the Cu_Rh substitutional defect at the coincidence interface between RhAl(110) and O-terminated SiO2(0001) (α-quartz) (one impurity atom per 1.25 nm², near-coincidence match of 10:6 surface cells, in-plane rotation 0°, misfit accommodated by straining SiO2 0.9% and -1.1%) was studied in r2SCAN (remark: not checked against measurements; an idealized interface, with no sites tried inside the SiO2; the partner has distorted; the conductor would break within itself first; the fracture surfaces are metastable; the bare oxygen-rich face may have a lower form), where its fracture-surface segregation energy of a substitutional solute relative to bulk RhAl, solute on the RhAl side (negative if bound) equals -2.45 eV.